formula  system  method  remark  ¹⁷O quadrupole coupling constant (C_Q) [MHz]
low-density amorphous InGaZnO$_4$ (4.75 g/cm³)  O atom (bonded to 1 In and 2 Ga; 3.74 Å from the defect) at interstitial H (charge -1; as H on metal; nearest metals Zn at 1.7 Å, In at 2.1 Å, Zn at 2.9 Å, In at 2.9 Å and Ga at 3.3 Å)  HSE06 on r2SCAN geometries  such values missed their lab check; a learned potential made the glass; usually not the lowest form at this charge  5.66